PBEsol+DMFT predicts that the (100) surface of YFe2Ge2 in I4/mmm (7.9 Å film) has a largest paramagnetic-state d-shell local moment at long times of 1.655 Bohr magnetons and a largest instantaneous d-electron local moment of 2.200 Bohr magnetons.
PBEsol+DMFT predicts that a neutral vacant manganese site in MnCuYGe$_2$ in I$\bar{4}$m2 (cell size N$_{atoms}$ = 25) has a largest paramagnetic-state d-shell local moment at long times of 3.198 Bohr magnetons and a largest instantaneous d-electron local moment of 3.413 Bohr magnetons.
PBEsol+DMFT predicts that a neutral iron-on-germanium antisite in Fe$_6$BGe$_2$ in P$\bar{6}$2m (cell size N$_{atoms}$ = 27) has a largest paramagnetic-state d-shell local moment at long times of 1.759 Bohr magnetons and a largest instantaneous d-electron local moment of 2.280 Bohr magnetons.
PBEsol+DMFT gives the (100) surface of Fe3Co in P4/nmm (4.2 Å film) a largest paramagnetic-state d-shell local moment at long times of 2.751 Bohr magnetons and a largest instantaneous d-electron local moment of 2.890 Bohr magnetons.